Calculated properties

Q: What does r²SCAN+rVV10 give for rhombohedral GaNi2Ba2 [R-3m, rhombohedral]?
A: The color coordinate L* is 74, the a* coordinate in CIELAB color space is 0.00, the CIELAB yellow-blue coordinate b* is 0.00 and the chroma in the CIE L*a*b* colour space is 1.

Task: estimate the DFT-r2SCAN result for Sc3Ru3GaGe2 [P-62m].
Answer: color coordinate L* 75, a* coordinate in CIELAB color space 3, CIELAB yellow-blue coordinate b* 0.00 and chroma in the CIE L*a*b* colour space 3

Task: estimate the DFT-r2SCAN result for monoclinic CuMgSi [C2/m, monoclinic].
Answer: color coordinate L* 77, a* coordinate in CIELAB color space 1, CIELAB yellow-blue coordinate b* -2 and chroma in the CIE L*a*b* colour space 3

Task: estimate the DFT-r2SCAN result for monoclinic BiSn4In [C2/m, monoclinic].
Answer: color coordinate L* 92, a* coordinate in CIELAB color space -1, CIELAB yellow-blue coordinate b* 0.00 and chroma in the CIE L*a*b* colour space 1

Task: estimate the DFT-r2SCAN result for triclinic PdSi3As2 [P1, triclinic].
Answer: color coordinate L* 76, a* coordinate in CIELAB color space -1, CIELAB yellow-blue coordinate b* 0.00 and chroma in the CIE L*a*b* colour space 1

Task: estimate the DFT-r2SCAN result for tetragonal Ru2YGe2B [P4/mmm, tetragonal].
Answer: color coordinate L* 70, a* coordinate in CIELAB color space 4, CIELAB yellow-blue coordinate b* 2 and chroma in the CIE L*a*b* colour space 4

Task: estimate the r²SCAN+rVV10 result for tetragonal Bi3SnZnLa2 [P-4m2, tetragonal].
Answer: color coordinate L* 74, a* coordinate in CIELAB color space -3, CIELAB yellow-blue coordinate b* -4 and chroma in the CIE L*a*b* colour space 4

Task: estimate the r²SCAN+rVV10 result for YBiTe [P4/nmm].
Answer: color coordinate L* 65, a* coordinate in CIELAB color space 2, CIELAB yellow-blue coordinate b* -9 and chroma in the CIE L*a*b* colour space 9